Simulation summary

When cubic lithium tantalum fluoride LiTaF₆ [Fm3̄m] is calculated with PBE0, the theoretical smallest direct gap is 9.158 eV. We ran sX-LDA on trigonal S₃Se₃Sn₂Ti [P3m1] (at 2 GPa) and found that its theoretical smallest direct gap is 0.961 eV. When Ba2YSbO6 [Fm-3m] (on the lattice of Ba2ScSbO6) is calculated with evGW@r2SCAN, the theoretical smallest direct gap is 7.077 eV. We ran HSE06 hybrid DFT on SrPdH6 [R-3m] (-0.75% uniaxial strain along [0001]) and found that its theoretical smallest direct gap is 3.491 eV.